Q: What does hybrid DFT (HSE06) give for As4Ca3Si2 [C2/c, monoclinic]?
A: The calculated minimum direct band gap is 1.43 eV and the calculated Eg^SOC is 1.41 eV.

Task: estimate the hybrid DFT (HSE06) result for Gd6O12Os [R-3, rhombohedral].
Answer: calculated minimum direct band gap 1.39 eV

Task: estimate the hybrid DFT (HSE06) result for BaCoCuF6 [C2, monoclinic].
Answer: calculated minimum direct band gap 3.56 eV

Q: What does hybrid DFT (HSE06) give for C7H17NO2Si [P21, monoclinic]?
A: The calculated minimum direct band gap is 6.56 eV and the calculated Eg^SOC is 6.53 eV.

Q: What does r2SCAN+rVV10 give for FrLaMnSe3 [Cmcm]?
A: The calculated minimum direct band gap is 2.07 eV and the calculated Eg^SOC is 2.03 eV.

Q: What does hybrid DFT (HSE06) give for Mg2S2SeZn [Cmc21, orthorhombic]?
A: The calculated minimum direct band gap is 3.81 eV and the calculated Eg^SOC is 3.75 eV.

Q: What does hybrid DFT (HSE06) give for CsSe3SnTl [C2/m, monoclinic]?
A: The calculated minimum direct band gap is 2.44 eV, the calculated Eg^SOC is 2.16 eV and the calculated lowest direct energy gap with spin–orbit effects is 2.38 eV.

Q: What does hybrid DFT (HSE06) give for Bi4GeSe7 [P-3m1, trigonal]?
A: The calculated minimum direct band gap is 0.86 eV, the calculated Eg^SOC is 0.22 eV and the calculated lowest direct energy gap with spin–orbit effects is 0.22 eV.

Q: What does hybrid DFT (HSE06) give for KMnSe3Y [Cmcm, orthorhombic]?
A: The calculated minimum direct band gap is 2.99 eV.

Q: What does hybrid DFT (HSE06) give for chiolite-type Cr3F14Na5?
A: The calculated minimum direct band gap is 5.11 eV.

Task: estimate the DFT (r2SCAN) result for perovskite EuO3Sc.
Answer: calculated minimum direct band gap 0.48 eV

Q: What does hybrid DFT (HSE06) give for CuLa2O6Rh [P21/m, monoclinic]?
A: The calculated minimum direct band gap is 0.73 eV.

Task: estimate the hybrid DFT (HSE06) result for Mg2BrCl3 [R-3m].
Answer: calculated minimum direct band gap 6.52 eV and calculated Eg^SOC 6.45 eV

Q: What does hybrid DFT (HSE06) give for Eu2(C4O4)2(C2O4)·4H2O [P21/c]?
A: The calculated minimum direct band gap is 1.57 eV.

Task: estimate the GW (G₀W₀@r2SCAN) result for As2Se3 [P-3m1, trigonal].
Answer: calculated minimum direct band gap 0.81 eV, spectral weight of the quasiparticle peak at the VBM 0.76, QP renormalization factor Z_CBM 0.77, calculated Eg^SOC 0.74 eV and calculated lowest direct energy gap with spin–orbit effects 0.74 eV
Measurements on As2Se3 (amorphous) find an optical gap of 1.8 eV (approximate). Measurements on As2Se3 (phase not stated) find a smallest direct gap of 2.2 eV (single crystal, optical absorption and photoconduction).

Q: What does hybrid DFT (HSE06) give for As2CdK2Yb [P-4m2, tetragonal]?
A: The calculated minimum direct band gap is 1.08 eV, the calculated Eg^SOC is 0.61 eV and the calculated lowest direct energy gap with spin–orbit effects is 0.67 eV.

Q: What does hybrid DFT (HSE06) give for Li2Sr2ZrS5 [C2/m]?
A: The calculated minimum direct band gap is 2.10 eV and the calculated Eg^SOC is 1.71 eV.

Q: What does hybrid DFT (HSE06) give for SrCu(OH)4·H2O [P2/c, monoclinic]?
A: The calculated minimum direct band gap is 4.31 eV.

Q: What does hybrid DFT (HSE06) give for K2FeP2O6 [C2/m]?
A: The calculated minimum direct band gap is 4.12 eV.

Q: What does hybrid DFT (HSE06) give for AcO6ReSr2 [P-1, triclinic]?
A: The calculated minimum direct band gap is 1.33 eV.

Q: What does hybrid DFT (HSE06) give for CaCoN4Ta2 [Cmcm, orthorhombic]?
A: The calculated minimum direct band gap is 0.24 eV.

Task: estimate the r2SCAN+U result for I6KNa2Pu [R3, rhombohedral].
Answer: calculated minimum direct band gap 1.82 eV and calculated Eg^SOC 1.67 eV

Task: estimate the hybrid DFT (HSE06) result for RbSrErBr6 [P-31c] (remark: 4f levels left out).
Answer: calculated minimum direct band gap 5.97 eV

Task: estimate the hybrid DFT (HSE06) result for Ca7N6V [Pbcn, orthorhombic].
Answer: calculated minimum direct band gap 0.76 eV